Calculated properties

Na interstitial migration in InGaZnO4 (P2/m) (with its cations ordered, path: the lowest for long-range travel along one line, charge +1) was studied in HSE06 (remark: a rival form or path lies close; not checked against measurements), where its ΔVm (> 0 if the migration barrier rises under compression) equals 6.3 Å^3, its ∂Em/∂ε_biax in the (001) plane, tensile strain positive equals 50 meV/% and its change in migration barrier per unit tensile strain, uniaxial stress along [100] equals -36 meV/%.

Within HSE06, Ge migration by the vacancy mechanism in C (Fd-3m) (path: the lowest for long-range travel, on C's site, paired with a vacancy of C, charge -2) (remark: the same calculation in r2SCAN missed its lab check) is found to have a ΔVm (> 0 if the migration barrier rises under compression) of 5.2 Å^3, a biaxial strain sensitivity of the activation energy for migration, (001) plane, tension positive, signed minimum over orientations of -459 meV/%, a strain derivative of the migration barrier for biaxial strain in the (001) plane (tensile positive), maximum over orientations of 115 meV/%, a smallest signed change in migration barrier per unit tensile strain over all orientations, uniaxial stress along [110] of -227 meV/% and a highest change in migration barrier per unit tensile strain over all orientations, uniaxial stress along [110] of 305 meV/%.

Vacancy-assisted diffusion of substitutional Al on Co sites in fluorite-type CoSi2 (Fm-3m) (path: the lowest for long-range travel) was studied in PBEsol (remark: a rival form or path lies close; not checked against measurements), where its ΔVm (> 0 if the migration barrier rises under compression) equals 4.3 Å^3, its biaxial strain sensitivity of the activation energy for migration, (001) plane, tension positive, signed minimum over orientations equals -119 meV/%, its strain derivative of the migration barrier for biaxial strain in the (001) plane (tensile positive), maximum over orientations equals 29 meV/%, its smallest signed change in migration barrier per unit tensile strain over all orientations, uniaxial stress along [100] equals -56 meV/% and its highest change in migration barrier per unit tensile strain over all orientations, uniaxial stress along [100] equals 35 meV/%.

Within r²SCAN, Ga migration by the vacancy mechanism in Rh (Fm-3m) (path: the lowest for long-range travel, on Rh's site, paired with a vacancy of Rh) (remark: the same calculation in PBEsol missed its lab check) is found to have a ΔVm (> 0 if the migration barrier rises under compression) of 2.3 Å^3, a biaxial strain sensitivity of the activation energy for migration, (111) plane, tension positive, signed minimum over orientations of -80 meV/%, a strain derivative of the migration barrier for biaxial strain in the (111) plane (tensile positive), maximum over orientations of -37 meV/%, a smallest signed change in migration barrier per unit tensile strain over all orientations, uniaxial stress along [100] of -104 meV/% and a highest change in migration barrier per unit tensile strain over all orientations, uniaxial stress along [100] of 29 meV/%.

He migration by the interstitial mechanism in C54 TiSi2 (Fddd) (path: the lowest for long-range travel) was studied in r²SCAN (remark: a rival form or path lies close; not checked against measurements), where its ΔVm (> 0 if the migration barrier rises under compression) equals 1.4 Å^3, its ∂Em/∂ε_biax in the (001) plane, tensile strain positive equals -31 meV/% and its change in migration barrier per unit tensile strain, uniaxial stress along [100] equals -30 meV/%.

Within RPBE, O migration by the interstitial mechanism in Au (Fm-3m) (path: the lowest for long-range travel) (remark: the same calculation in PBEsol missed its lab check) is found to have a ΔVm (> 0 if the migration barrier rises under compression) of -0.7 Å^3, a biaxial strain sensitivity of the activation energy for migration, (111) plane, tension positive, signed minimum over orientations of -9 meV/%, a strain derivative of the migration barrier for biaxial strain in the (111) plane (tensile positive), maximum over orientations of 7 meV/% and a change in migration barrier per unit tensile strain, uniaxial stress along [100] of 0 meV/%.

Within HSE06, Mo interstitial migration in HfO2 (Pca2_1) (path: the lowest for long-range travel along one line, charge +2) (remark: a change of spin could lower the barrier; a rival form or path lies close; not checked against measurements) is found to have a ΔVm (> 0 if the migration barrier rises under compression) of 0.5 Å^3, a ∂Em/∂ε_biax in the (001) plane, tensile strain positive of 67 meV/% and a change in migration barrier per unit tensile strain, uniaxial stress along [100] of 3 meV/%.

Within r²SCAN, Ge migration by the vacancy mechanism in Nb (Im-3m) (path: the lowest for long-range travel, on Nb's site, paired with a vacancy of Nb) (remark: an unconfirmed saddle; the same calculation in PBEsol missed its lab check) is found to have a ΔVm (> 0 if the migration barrier rises under compression) of 2.0 Å^3, a biaxial strain sensitivity of the activation energy for migration, (110) plane, tension positive, signed minimum over orientations of -33 meV/%, a strain derivative of the migration barrier for biaxial strain in the (110) plane (tensile positive), maximum over orientations of 12 meV/% and a change in migration barrier per unit tensile strain, uniaxial stress along [100] of -7 meV/%.

Within r²SCAN, vacancy-assisted diffusion of substitutional Ge on Ti sites in α-Ti (P6_3/mmc) (path: the lowest for long-range travel within one plane) (remark: a rival form or path lies close; the same calculation in PBEsol missed its lab check) is found to have a ΔVm (> 0 if the migration barrier rises under compression) of 2.3 Å^3, a ∂Em/∂ε_biax in the (001) plane, tensile strain positive of -91 meV/%, a smallest signed change in migration barrier per unit tensile strain over all orientations, uniaxial stress along [100] of -64 meV/% and a highest change in migration barrier per unit tensile strain over all orientations, uniaxial stress along [100] of 43 meV/%.

Ti interstitial migration in HfZrO4 (Pc) (an ordered alloy, path: the lowest for long-range travel along one line, charge +2) was studied in HSE06 (remark: depends on the cell's size; a change of spin could lower the barrier; a rival form or path lies close; not checked against measurements), where its ΔVm (> 0 if the migration barrier rises under compression) equals 3.6 Å^3.

Within r²SCAN, Ni migration by the vacancy mechanism in Ta (Im-3m) (path: the lowest for long-range travel, on Ta's site, paired with a vacancy of Ta) (remark: the same calculation in PBEsol missed its lab check) is found to have a ΔVm (> 0 if the migration barrier rises under compression) of 2.6 Å^3, a biaxial strain sensitivity of the activation energy for migration, (110) plane, tension positive, signed minimum over orientations of -57 meV/%, a strain derivative of the migration barrier for biaxial strain in the (110) plane (tensile positive), maximum over orientations of -5 meV/% and a change in migration barrier per unit tensile strain, uniaxial stress along [100] of -8 meV/%.

Within r²SCAN, Cl interstitial migration in corundum (Al2O3) (path: the lowest for long-range travel, charge +1) (remark: a rival form or path lies close; not checked against measurements) is found to have a ΔVm (> 0 if the migration barrier rises under compression) of -1.1 Å^3, a ∂Em/∂ε_biax in the (001) plane, tensile strain positive of 185 meV/%, a smallest signed change in migration barrier per unit tensile strain over all orientations, uniaxial stress along [100] of -19 meV/% and a highest change in migration barrier per unit tensile strain over all orientations, uniaxial stress along [100] of 182 meV/%.

F migration by the interstitial mechanism in Mo (Im-3m) (path: the lowest for long-range travel) was studied in PBEsol (remark: this method missed its lab check), where its ΔVm (> 0 if the migration barrier rises under compression) equals 0.1 Å^3, its biaxial strain sensitivity of the activation energy for migration, (110) plane, tension positive, signed minimum over orientations equals -124 meV/%, its strain derivative of the migration barrier for biaxial strain in the (110) plane (tensile positive), maximum over orientations equals 24 meV/%, its smallest signed change in migration barrier per unit tensile strain over all orientations, uniaxial stress along [100] equals -68 meV/% and its highest change in migration barrier per unit tensile strain over all orientations, uniaxial stress along [100] equals 33 meV/%.

S interstitial migration in low quartz (SiO2) (path: the lowest for long-range travel along one line, charge 0) was studied in HSE06 (remark: a rival form or path lies close; not checked against measurements), where its ΔVm (> 0 if the migration barrier rises under compression) equals -9.8 Å^3, its ∂Em/∂ε_biax in the (001) plane, tensile strain positive equals 12 meV/%, its smallest signed change in migration barrier per unit tensile strain over all orientations, uniaxial stress along [100] equals -7 meV/% and its highest change in migration barrier per unit tensile strain over all orientations, uniaxial stress along [100] equals 26 meV/%.

Within RPBE, vacancy-assisted diffusion of substitutional Ru on Cu sites in Cu (path: the lowest for long-range travel) (remark: a rival form or path lies close; the same calculation in PBEsol missed its lab check) is found to have a ΔVm (> 0 if the migration barrier rises under compression) of 0.3 Å^3, a biaxial strain sensitivity of the activation energy for migration, (111) plane, tension positive, signed minimum over orientations of -27 meV/%, a strain derivative of the migration barrier for biaxial strain in the (111) plane (tensile positive), maximum over orientations of 22 meV/%, a smallest signed change in migration barrier per unit tensile strain over all orientations, uniaxial stress along [100] of -68 meV/% and a highest change in migration barrier per unit tensile strain over all orientations, uniaxial stress along [100] of 33 meV/%.

Within HSE06, vacancy-assisted diffusion of substitutional N on C sites in 4H-SiC (P6_3mc) (path: the lowest for long-range travel within one plane, charge -1) (remark: a rival form or path lies close; not checked against measurements) is found to have a ΔVm (> 0 if the migration barrier rises under compression) of 3.8 Å^3, a ∂Em/∂ε_biax in the (001) plane, tensile strain positive of -297 meV/%, a smallest signed change in migration barrier per unit tensile strain over all orientations, uniaxial stress along [100] of -220 meV/% and a highest change in migration barrier per unit tensile strain over all orientations, uniaxial stress along [100] of -57 meV/%.

Zr interstitial migration in Si (path: the lowest for long-range travel, charge +1) was studied in HSE06 (remark: a change of spin could lower the barrier; the same calculation in r2SCAN missed its lab check), where its ΔVm (> 0 if the migration barrier rises under compression) equals 8.4 Å^3, its biaxial strain sensitivity of the activation energy for migration, (001) plane, tension positive, signed minimum over orientations equals -68 meV/%, its strain derivative of the migration barrier for biaxial strain in the (001) plane (tensile positive), maximum over orientations equals -63 meV/%, its smallest signed change in migration barrier per unit tensile strain over all orientations, uniaxial stress along [110] equals -99 meV/% and its highest change in migration barrier per unit tensile strain over all orientations, uniaxial stress along [110] equals 36 meV/%.

Vacancy-assisted diffusion of substitutional Sc on Ga sites in GaN (path: the lowest for long-range travel within one plane, charge -3) was studied in HSE06 (remark: a rival form or path lies close; not checked against measurements), where its ΔVm (> 0 if the migration barrier rises under compression) equals -2.2 Å^3, its ∂Em/∂ε_biax in the (001) plane, tensile strain positive equals 109 meV/%, its smallest signed change in migration barrier per unit tensile strain over all orientations, uniaxial stress along [100] equals -22 meV/% and its highest change in migration barrier per unit tensile strain over all orientations, uniaxial stress along [100] equals 141 meV/%.

Within r²SCAN, H migration by the interstitial mechanism in Si2N2O (Cmc21) (path: the lowest for long-range travel along one line, charge -1) (remark: a rival form or path lies close; not checked against measurements) is found to have a ΔVm (> 0 if the migration barrier rises under compression) of -4.1 Å^3, a ∂Em/∂ε_biax in the (001) plane, tensile strain positive of 81 meV/% and a change in migration barrier per unit tensile strain, uniaxial stress along [100] of 69 meV/%.

Within PBEsol, Sb interstitial migration in Ge (path: the lowest for long-range travel, charge +1) (remark: a rival form or path lies close; the same calculation in r2SCAN missed its lab check) is found to have a ΔVm (> 0 if the migration barrier rises under compression) of 3.4 Å^3, a biaxial strain sensitivity of the activation energy for migration, (001) plane, tension positive, signed minimum over orientations of -76 meV/%, a strain derivative of the migration barrier for biaxial strain in the (001) plane (tensile positive), maximum over orientations of 13 meV/%, a smallest signed change in migration barrier per unit tensile strain over all orientations, uniaxial stress along [110] of -88 meV/% and a highest change in migration barrier per unit tensile strain over all orientations, uniaxial stress along [110] of 47 meV/%.

Within PBEsol, B migration by the interstitial mechanism in Ag (Fm-3m) (path: the lowest for long-range travel) (remark: this method missed its lab check) is found to have a ΔVm (> 0 if the migration barrier rises under compression) of 3.3 Å^3, a biaxial strain sensitivity of the activation energy for migration, (111) plane, tension positive, signed minimum over orientations of -124 meV/%, a strain derivative of the migration barrier for biaxial strain in the (111) plane (tensile positive), maximum over orientations of 69 meV/%, a smallest signed change in migration barrier per unit tensile strain over all orientations, uniaxial stress along [100] of -32 meV/% and a highest change in migration barrier per unit tensile strain over all orientations, uniaxial stress along [100] of 52 meV/%.

Within HSE06, K migration by the interstitial mechanism in bixbyite In2O3 (Ia-3) (path: the lowest for long-range travel, charge +1) (remark: a rival form or path lies close; not checked against measurements) is found to have a ΔVm (> 0 if the migration barrier rises under compression) of 3.4 Å^3, a biaxial strain sensitivity of the activation energy for migration, (001) plane, tension positive, signed minimum over orientations of -135 meV/%, a strain derivative of the migration barrier for biaxial strain in the (001) plane (tensile positive), maximum over orientations of 23 meV/%, a smallest signed change in migration barrier per unit tensile strain over all orientations, uniaxial stress along [110] of -46 meV/% and a highest change in migration barrier per unit tensile strain over all orientations, uniaxial stress along [110] of 35 meV/%.

Within r²SCAN, S interstitial migration in AlN (path: the lowest for long-range travel within one plane, charge -2) (remark: depends on the cell's size; a rival form or path lies close; not checked against measurements) is found to have a ΔVm (> 0 if the migration barrier rises under compression) of 6.2 Å^3, a ∂Em/∂ε_biax in the (001) plane, tensile strain positive of 130 meV/%, a smallest signed change in migration barrier per unit tensile strain over all orientations, uniaxial stress along [100] of 14 meV/% and a highest change in migration barrier per unit tensile strain over all orientations, uniaxial stress along [100] of 75 meV/%.

Vacancy-assisted diffusion of substitutional In on Ta sites in θ-TaN (path: the lowest for long-range travel within one plane) was studied in PBEsol (remark: a rival form or path lies close; not checked against measurements), where its ΔVm (> 0 if the migration barrier rises under compression) equals 1.6 Å^3, its ∂Em/∂ε_biax in the (001) plane, tensile strain positive equals -87 meV/%, its smallest signed change in migration barrier per unit tensile strain over all orientations, uniaxial stress along [100] equals -88 meV/% and its highest change in migration barrier per unit tensile strain over all orientations, uniaxial stress along [100] equals 84 meV/%.

Within RPBE, vacancy-assisted diffusion of substitutional Cr on Ru sites in Ru (path: the lowest for long-range travel) (remark: a rival form or path lies close; the same calculation in PBEsol missed its lab check) is found to have a ΔVm (> 0 if the migration barrier rises under compression) of 2.3 Å^3, a ∂Em/∂ε_biax in the (001) plane, tensile strain positive of -66 meV/%, a smallest signed change in migration barrier per unit tensile strain over all orientations, uniaxial stress along [100] of -51 meV/% and a highest change in migration barrier per unit tensile strain over all orientations, uniaxial stress along [100] of 13 meV/%.

Cl migration by the interstitial mechanism in anatase TiO2 (I41/amd) (path: the lowest for long-range travel within one plane, charge -1) was studied in r²SCAN (remark: a rival form or path lies close; not checked against measurements), where its ΔVm (> 0 if the migration barrier rises under compression) equals -5.0 Å^3, its ∂Em/∂ε_biax in the (001) plane, tensile strain positive equals -79 meV/%, its smallest signed change in migration barrier per unit tensile strain over all orientations, uniaxial stress along [100] equals -91 meV/% and its highest change in migration barrier per unit tensile strain over all orientations, uniaxial stress along [100] equals 27 meV/%.

Pt interstitial migration in beta-Ga2O3 (path: the lowest for long-range travel along one line, charge +2) was studied in HSE06 (remark: a rival form or path lies close; not checked against measurements), where its ΔVm (> 0 if the migration barrier rises under compression) equals 0.2 Å^3, its ∂Em/∂ε_biax in the (001) plane, tensile strain positive equals -22 meV/% and its change in migration barrier per unit tensile strain, uniaxial stress along [100] equals 48 meV/%.

Within HSE06, Li migration by the interstitial mechanism in zinc-blende InP (F-43m) (path: the lowest for long-range travel, charge +1) (remark: the same calculation in r2SCAN missed its lab check) is found to have a ΔVm (> 0 if the migration barrier rises under compression) of 1.2 Å^3, a ∂Em/∂ε_biax in the (001) plane, tensile strain positive of -5 meV/%, a smallest signed change in migration barrier per unit tensile strain over all orientations, uniaxial stress along [110] of -8 meV/% and a highest change in migration barrier per unit tensile strain over all orientations, uniaxial stress along [110] of 4 meV/%.

Within HSE06, As interstitial migration in GaP (path: the lowest for long-range travel, charge -1) (remark: a rival form or path lies close; not checked against measurements) is found to have a ΔVm (> 0 if the migration barrier rises under compression) of -0.5 Å^3, a biaxial strain sensitivity of the activation energy for migration, (001) plane, tension positive, signed minimum over orientations of -42 meV/%, a strain derivative of the migration barrier for biaxial strain in the (001) plane (tensile positive), maximum over orientations of 93 meV/%, a smallest signed change in migration barrier per unit tensile strain over all orientations, uniaxial stress along [110] of -24 meV/% and a highest change in migration barrier per unit tensile strain over all orientations, uniaxial stress along [110] of 115 meV/%.

Within PBEsol, C interstitial migration in rhombohedral perovskite LaAlO3 (path: the lowest for long-range travel within one plane, charge +4) (remark: rough, as the host's stress is far from linear; a rival form or path lies close; depends on the cell's size; not checked against measurements) is found to have a ΔVm (> 0 if the migration barrier rises under compression) of 3.7 Å^3, a ∂Em/∂ε_biax in the (001) plane, tensile strain positive of 163 meV/%, a smallest signed change in migration barrier per unit tensile strain over all orientations, uniaxial stress along [100] of -82 meV/% and a highest change in migration barrier per unit tensile strain over all orientations, uniaxial stress along [100] of 179 meV/%.